Formula & Symmetry & Functional & Bulk modulus K [GPa] & experimental value \\
\hline
zinc-blende BeS & F-43m & GGA-PBEsol & 97 & bulk modulus 105 GPa \\